Compound	Space group	Theory	Hole effective mass at 18° from the c axis [m0]	Hole mass 13° off the a-axis [m0]	Effective mass of holes at 14° to the ac-plane normal [m0]
K2As2Se3S	P1	r2SCAN+rVV10	1.2	3.3	14